compound; space group; system; functional; remark; result
dissociation of adsorbed HCl into adsorbed Cl and H on Al-terminated Al₃Ta(110) precovered with 8.6 Cl per nm²; -; 1.4 nm² cell; optB88-vdW//rev-vdW-DF2; "the same calculation in rev-vdW-DF2 missed its lab check on clean surfaces' barriers; the layer has a lower arrangement that the search missed; the surface itself rearranges; may include a further rebuilding of the surface"; "ETS − E(gas-phase reactant) 0.50 eV; coverage-induced shift of the transition-state energy from its clean-surface value, both relative to the gas phase 0.62 eV"
the gas-phase protolysis ReCl5 + (CH3)2NNH2 → Re(CH3N(CH3)NH)Cl4 + HCl; -; -; PBE0-D3(BJ)//ωB97X-D3(BJ); "the same calculation in ωB97M-V missed its lab check on activation energies; strong spin-orbit coupling is left out"; enthalpy barrier at 298 K with respect to the free reactants on the triplet potential energy surface -69.1 kJ mol⁻¹
Co(CH₂CHCH₂)(CO)₃* → Co(CH₂CHCH₂)(CO)₂* + CO* step on Si-terminated CoSi₂(111) already holding 5.4 CH₃* per nm²; -; 1.49 nm² cell; harmonic transition-state theory on rev-vdW-DF2; "this method missed its lab check on clean surfaces' barriers; the surface itself rearranges; any barrier to entering the layer is left out; only an estimate, as no saddle converged; may be too fast, as any rise to the separated fragments isn't counted"; log10 of the probability of reaction per impinging gas molecule at 300 °C, provided the layer does not block it -1.6
cleavage of the Sc–O bond by aqueous HF₂⁻ in the ScF₂(H₂O)-OSc(OH)₂(H₂O) cluster model of Sc₂O₃; -; 3 further explicit waters, etchant at 1 mol/L, a path on which the metal first binds the new group; PBE0-D3(BJ)/SMD//B3LYP-D4; "this method missed its lab check; includes the metal's uptake of water; the metal may hold too few waters; forms with a further bridge, which can be much lower, were left out"; "Gibbs energy ΔG at 25 °C of the third intermediate referenced to the separated reactants (uncleaved bond, new ligand other than water at the metal centre) -91.6 kJ mol⁻¹; ΔG(TS4) vs. separated reactants (Sc–O cleavage, 25 °C) -82.4 kJ mol⁻¹; Gibbs free energy change from the separated reactants to the product complex at 25 °C -103.8 kJ mol⁻¹"
amorphous In-Zn oxide (In:Zn = 1:1); -; "O atom (neighbours Zn at 2.00 Å (which has 4 O), In at 2.05 Å (3 O), In at 2.18 Å (6 O), In at 2.26 Å (6 O); 3.74 Å from the defect) at an O vacancy holding one H (charge 0; as H on metal; the missing O was bonded to 2 In and 1 Zn; nearest metals Zn at 1.9 Å, In at 2.1 Å, In at 2.9 Å, In at 3.2 Å and In at 3.4 Å)"; LAK on r2SCAN geometries; "a learned potential made the glass; it may ionize in a larger cell; this form is never the stable one in HSE06"; "s-orbital spin population in the atom's PAW sphere 0.004 electrons; p-projected spin density integrated over the atomic PAW sphere 0.045 electrons"
sinoite (N₂OSi₂); -; Ge_Si defect, net spin 0 μB at charge 0 and 1 μB at charge -1; HISS; "one charge is never the lowest (negative U); such values missed their lab check"; "reorganisation energy λ for q = 0, starting at the q = -1 equilibrium geometry 2.49 eV; Huang–Rhys factor in charge state 0, starting from the geometry of charge state -1 64; effective vibrational quantum ħΩ at charge 0 along the generalized coordinate Q between charge states 0 and -1 36 meV; effective vibrational quantum ħΩ at charge -1 along the generalized coordinate Q between charge states 0 and -1 39 meV; emission bandwidth at 0 K for hole capture by a center of charge -1 0.76 eV"
non-crystalline In-Ga oxide of metal composition In:Ga = 3:1; -; "In atom (neighbours O at 2.11, 2.14, 2.20, 2.21 and 2.39 Å; H at 1.85 Å; nearest metal Ga at 3.23 Å; 1.85 Å from the defect) at an O vacancy holding two H (charge 0; as two H on metals; the missing O was bonded to 3 In and 1 Ga; nearest metals Ga at 2.1 Å, In at 2.2 Å, In at 2.2 Å, In at 2.3 Å and In at 3.6 Å)"; LAK ΔSCF on r2SCAN geometries; "not checked against measurements; a learned potential made the glass"; ΔEB(In 3d) with respect to the pristine-film In average -0.36 eV
amorphous InGaZnO₄ quenched at 270 K/ps; -; "Zn atom (neighbours O at 1.86, 1.88 and 2.00 Å; nearest metal In at 2.82 Å; 4.59 Å from the defect) at an O vacancy holding one H (charge 0; as H on metal; the missing O was bonded to 1 In and 2 Ga; nearest metals Ga at 1.7 Å, Ga at 1.7 Å, Zn at 2.9 Å, In at 3.4 Å and Zn at 3.5 Å)"; LAK on r2SCAN geometries; "a learned potential made the glass; this form is never the stable one in HSE06"; "s-orbital spin population in the atom's PAW sphere 0.021 electrons; p-projected spin density integrated over the atomic PAW sphere 0.045 electrons; local d spin magnetization in the PAW sphere 0.020 electrons"
MoO₂Br₂* → MoOBr₂* + O* on Mo(321) already carrying 5.4 × 10¹⁴ Al adatoms/cm²; -; 1.11 nm² cell; harmonic transition-state theory on optB88-vdW//rev-vdW-DF2; "the same calculation in rev-vdW-DF2 missed its lab check on clean surfaces' barriers; it may split as it lands; may be too fast, as any rise to the separated fragments isn't counted"; "log10 of the rate constant of the forward reaction in s⁻¹ at 200 °C 9.5; log10 of the rate constant of the forward reaction in s⁻¹ at 300 °C 10.1; log10 of the rate constant of the forward reaction in s⁻¹ at 400 °C 10.5"
adsorbed CH₂C → adsorbed CHC + adsorbed H on η2-CuAl(001) with Al/Cu termination, lattice axes labelled so that b < c < a; -; -; optB88-vdW//rev-vdW-DF2; not checked against measurements; reaction energy with each species adsorbed separately 0.50 eV
initially bare Si(100), with buckled dimers (p(2×2)), after adsorbing 10.2 S per nm²; -; 1.18 nm² cell; r2SCAN+rVV10; "a rebuilt layer, which a real surface needn't reach; this method missed its lab check on level shifts"; vacuum level shift relative to the unmodified surface, referenced to the electrostatic potential deep in the slab 0.72 eV
α-Ga₂O₃; R3̄c; Cl_O defect, charge +1, no free-carrier scattering, averaged over directions; PBEsol (partly with r2SCAN force constants) + T-matrix and Boltzmann transport; "the same calculation in r2SCAN missed its lab check on dopants that give free carriers; the defect's scattering is probably a little low"; "κph (T = 300 K, n_def = 1 × 10¹⁷ cm⁻³) 15.2 W/(m K); lattice thermal conductivity κL (300 K, 1e18 defects/cm³) 15.2 W/(m K); 300 K lattice thermal conductivity at a defect density of 1E19 cm-3 15.1 W/(m K); lattice contribution to the thermal conductivity at room temperature with 1 × 10²⁰ defects per cm³ 13.9 W/(m K); κph (T = 300 K, n_def = 1 × 10²¹ cm⁻³) 9.29 W/(m K)"
clean AlN(101̄0); -; ordered monolayer of the amine C18H39N (R-NH2 → RNH2*, R = octadecyl), 3.24 molecules per nm², 1 per cell; optB88-vdW on rev-vdW-DF2 geometries; "not checked against measurements; protons moved, so the layer isn't quite the equation's product"; ΔE_rxn per molecule (vs uncoated surface + gas, negative if favourable) -4.55 eV
ferroelectric Pca2_1 Hf₀.₅Zr₀.₅O₂(001) film sandwiched between Mo(110) electrodes under short-circuit conditions; -; 8 cation planes thick, ordered alloy, bcc Mo strained to fit the film, abrupt single-domain model, polarization counted from cubic fluorite, with Ti in place of all the outermost cations at its top interface, at the bottom electrode; PBEsol with a finer k-mesh on r2SCAN+rVV10 geometries; "the same calculation in r2SCAN+rVV10 missed its lab check; includes any change in the interface's bonding"; change in electron Schottky barrier height on polarization reversal (P away from minus toward the electrode) 0.01 eV
substitutional S_Ni at the coincidence boundary between NiAl (110) and N-terminated wz-AlN (0001̄); -; one solute atom per 0.93 nm², matched at 8:11 surface cells, rotated by 12.4°, AlN strained by 3.7% and -2.7%; PBEsol; "not checked against measurements; an idealized interface, with no sites tried inside the AlN; the solute relaxes over 1 Å off that site"; min E_seg vs. substitutional solute in bulk NiAl (E_seg < 0: segregation favored) -3.04 eV
In_4/RuAl(110) (clean surface); -; unreacted with the surface; r2SCAN+rVV10; "this method missed its lab check; a larger cell may hold a lower, longer shape; the slab's magnetism may be an artefact"; energy change on going from the flat-lying to the heaped or upright form 0.86 eV